crystal & symmetry & system & method & remark & result \\
\hline
orthorhombic ordered W0.5Mo0.5Ru & Pmmm & in the WMoPt2 lattice & r2SCAN & - & mean distance to the closest neighbouring atom 2.713 Å; average distance from the Ru site to its 12 nearest neighbors 2.787 Å \\
rhombohedral CsSbSTe & R3m & - & LDA & - & cell volume per atom 32.4 Å³ per atom \\
MgV2O6 & C2/m & - & PBEsol & - & computed energy band gap 2.54 eV \\
monoclinic HfTaPd10 & C2/m & - & HSE06 & - & mean density of states in a window of roughly ±0.4 eV centred on EF 0.296 states/eV per atom; E_mix (ref. TaPd5 and HfPd5, both Cmmm) -1.497 meV atom⁻¹ \\
cubic VPt3 & Pm-3m & ε_[001] = -3%, uniaxial & HISS & without LO-TO splitting & ω_max(Γ) 226 cm-1 \\
orthorhombic PbGe2 & Imm2 & - & vdW-DF3-opt1 & - & formation energy per atom 0.21 eV atom⁻¹ \\
KRbAl2Te4 & P2/m & - & LDA & - & formation energy per atom -0.74 eV atom⁻¹ \\
AgAu2TeSe3I & Cm & - & rev-vdW-DF2 & doubtful: it relaxed to a cell whose proportions differ from the given one's by over 8% & computed direct band gap 0.676 eV \\
AlGa3SiO8 & Cm & - & HSEsol & - & computed energy band gap 4.88 eV \\
monoclinic LuGaSe2 & Pm & - & MACE-MPA-0 (machine-learned potential) & doubtful & cell volume per atom 22.3 Å³ per atom \\
tetragonal Rb2BaPtO4 & I-4m2 & in the K2BaPtO4 lattice & PBEsol & without LO-TO splitting & ω_max(Γ) 738 cm-1 \\
monoclinic K2MgGeSe3S & Cm & - & r2SCAN & - & average electronic part of the relative permittivity 4.499; orientationally averaged refractive index in the long-wavelength limit 2.121 \\
Ca4Bi2O & I4/mmm & +2.25% shear strain between [001] and [110] & PBE0 & - & computed energy band gap 2.08 eV \\
hexagonal Na2Be2SbAs & P-6m2 & (1,1) superlattice & LDA & - & transverse elastic wave velocity in the polycrystal 2.925 km/s; ΘD (elastic) 355.9 K \\
B19 WIr & - & - & SCAN+rVV10 & - & mean density of states in a window of roughly ±0.2 eV centred on EF 0.571 states/eV per atom; mean Fermi velocity ⟨vF⟩ 5.660 10⁵ m/s \\
tetragonal RbLiHgSe2 & I-4m2 & - & PBEsol & - & harmonic mean of the directional hole effective masses 0.242 m₀; Hill-averaged shear modulus GH 12.91 GPa; Young's modulus (Voigt–Reuss–Hill average) 33.01 GPa; elastic stiffness constant C11 57.03 GPa; elastic stiffness constant C12 9.22 GPa \\
trigonal KMgPCl6 & P312 & - & r2SCAN & - & computed direct band gap 3.449 eV \\
hexagonal ZrPtSn & P-62m & - & r2SCAN & - & formation energy per atom -0.89 eV atom⁻¹ \\
rhombohedral Pb5SSe2Te2 & R3m & - & HSE06 & - & computed energy band gap 0.91 eV \\
monoclinic Mg2Zn2SeS3 & C2 & - & HSE06 & doubtful: it includes the strain energy of another functional's geometry & formation energy per atom -1.23 eV atom⁻¹ \\
NbRhGe & F-43m & +1% uniaxial strain along [110] & revM11 & - & computed energy band gap 5.79 eV \\
tetragonal scheelite bismuth vanadium tetraoxide & - & (001) plane strained biaxially by +1% & SG4 & - & computed direct band gap 2.144 eV \\
monoclinic Rb2CsKAg4Se4 & C2/m & in the Rb2CsKAg4Te4 lattice & r2SCAN & - & lowest optical phonon frequency at Γ (imaginary shown as negative) 29.83 cm-1 \\
orthorhombic Cd3S2Se & Immm & - & LDA & - & formation energy per atom -0.54 eV atom⁻¹ \\